Calculated properties

Q: What does DFT (r2SCAN) give for Fr3AmP2O8 (P-3m1)?
A: The atomic volume is 19.1 Å³ per atom.

Task: estimate the DFT (r2SCAN) result for AlZn3Y2 (Imm2).
Answer: atomic volume 21.0 Å³ per atom

Task: estimate the hybrid DFT (HSE06) result for ScKGeTe3 (P21/m).
Answer: calculated minimum direct band gap 1.28 eV, calculated E_g (with SOC) 1.07 eV and calculated minimum vertical band gap in the presence of SOC 1.09 eV

Task: estimate the r²SCAN+U shifted to the HSE06 gap result for FeZnBi2O6 (R3).
Answer: calculated E_onset − E_g 0.25 eV, absorption threshold for vertical transitions at α = 10 μm⁻¹ 1.26 eV, direct absorption coefficient at 589 nm 6.0 per μm and ideal solar cell efficiency η (thickness L = 0.5 μm, direct absorption) 24.4 %